Calculated properties

Compound, Case, Theory, Remark, ε(+2/+1) above the valence band of orthorhombic-phase HfO2 [eV], (+2/+1) transition level below the conduction band minimum of orthorhombic HfO2 [eV], (+2/+1) charge transition level above the a-SiO2 VBM [eV], Depth of the (+2/+1) defect level below the conduction band edge of amorphous SiO2 [eV], ε(+1/0) above the valence band of orthorhombic-phase HfO2 [eV], (+1/0) transition level below the conduction band minimum of orthorhombic HfO2 [eV]
an O vacancy near the interface of orthorhombic HfO2(100) on amorphous SiO2, "5.9 Å into the amorphous SiO2 from interface 2, at a site bonded to 2 Si", HSE06, one site in one model; a metastable level; this method missed its lab check, 2.35, 3.68, 2.86, 4.61, 0.71, 5.32